a single Cu adatom at an A-type step on Cu(111) was studied in RPBE (remark: the same calculation in r2SCAN+rVV10 missed its lab check on metal adatoms), where its adsorption energy of the adatom attached to the step from the lower terrace, free-atom reference (negative = bound) equals -2.805 eV. Within r2SCAN+rVV10, a single Ru adatom at a square-microfaceted A step of Ru(0001) whose edge has Zn in every third site (remark: this method missed its lab check on metal adatoms; the adatom is metastable, as it's lower once it enters or rearranges the surface; the slab's magnetism may be an artefact; the added element's arrangement is assumed) is found to have an adsorption energy of the adatom attached to the step from the lower terrace, free-atom reference (negative = bound) of -6.340 eV.